DFT results

| formula | system | theory | remark | initial-state ΔBE(Ga 1s) vs. the Ga mean in the defect-free film [eV] | initial-state contribution to the Ga 1s binding energy shift, referenced to the same atom with no defect present [eV] |
|---|---|---|---|---|---|
| Ga-Zn-O in the amorphous phase (Ga:Zn at. ratio 2:1) | Ga atom (bonded to 4 O; 3.05 Å from the defect) at an O vacancy (charge +2; the missing O was bonded to 2 Ga and 1 Zn; nearest metals Zn at 2.6 Å, Zn at 3.0 Å, Ga at 3.1 Å, Ga at 3.2 Å and Ga at 3.6 Å) | r2SCAN | not checked against measurements; a learned potential made the glass; without the cell's charged background, about 0.2 eV higher per unit of positive charge; with the core hole its sign may differ | 0.92 | 0.83 |
| Ga-Zn-O in the amorphous phase (Ga:Zn at. ratio 5:1) | Ga atom (neighbours O at 1.82, 1.90 and 1.93 Å; H at 1.54 Å; nearest metal Zn at 3.05 Å; 1.54 Å from the defect) at an O vacancy with one H 2.8 Å away (charge -1; as H on metal; the missing O was bonded to 3 Ga; the metals nearest to the vacant site are Ga at 1.5 Å, Ga at 1.6 Å, Ga at 2.3 Å, Ga at 2.9 Å and Ga at 3.1 Å) | r2SCAN | not checked against measurements; a learned potential made the glass; metals trap two of the electrons; without the cell's charged background, about 0.2 eV higher per unit of positive charge; with the core hole its sign may differ | -0.58 | -0.53 |
| amorphous In-Ga oxide (In:Ga = 1:5) | Ga atom (with a share of the trapped electrons; neighbours O at 1.96, 2.00 and 2.15 Å; nearest metal In at 2.96 Å; 3.25 Å from the defect) at an O vacancy holding one H (charge -1; as H on metal; the missing O was bonded to 3 Ga; nearest metals Ga at 2.0 Å, Ga at 2.2 Å, Ga at 2.2 Å, Ga at 3.4 Å and In at 3.5 Å) | r2SCAN | not checked against measurements; a learned potential made the glass; it may ionize in a larger cell; metals trap two of the electrons, and in HSE06 such forms are almost never as stable as charge +1; without the cell's charged background, about 0.2 eV higher per unit of positive charge; with the core hole its sign may differ | -0.16 | -1.01 |
| am-Ga2O3 | Ga atom (bonded to 5 O; 3.13 Å from the defect) at an O vacancy holding two H (charge +2; as one H on metal and a hydroxyl; the missing O was bonded to 3 Ga; nearest metals Ga at 1.8 Å, Ga at 1.8 Å, Ga at 2.3 Å, Ga at 2.9 Å and Ga at 3.3 Å) | r2SCAN | not checked against measurements; a learned potential made the glass; without the cell's charged background, about 0.2 eV higher per unit of positive charge; with the core hole its sign may differ | -0.28 | -0.05 |
| amorphous In-Ga-Zn-O (In:Ga:Zn = 1:4:1) | Ga atom (bonded to 4 O; to 5 O without the defect; 3.84 Å from the defect) at interstitial H (charge -1; as a hydroxyl; nearest metals Zn at 2.4 Å, Ga at 2.5 Å, In at 2.6 Å, Zn at 2.7 Å and Zn at 2.7 Å) | r2SCAN | not checked against measurements; a learned potential made the glass; it may ionize in a larger cell; metals trap two of the electrons, and in HSE06 such forms are almost never as stable as charge +1; without the cell's charged background, about 0.2 eV higher per unit of positive charge; with the core hole its sign may differ | 0.51 | 0.57 |
| amorphous In-Ga-Zn-O (In:Ga:Zn = 1:3:2) | Ga atom (bonded to 4 O; 3.73 Å from the defect) at an O vacancy (charge 0; the missing O was bonded to 2 Ga and 1 Zn; nearest metals Ga at 1.5 Å, Ga at 1.5 Å, Zn at 2.0 Å, Ga at 2.9 Å and Zn at 3.5 Å) | r2SCAN | not checked against measurements; a learned potential made the glass; with the core hole its sign may differ | 0.11 | 0.02 |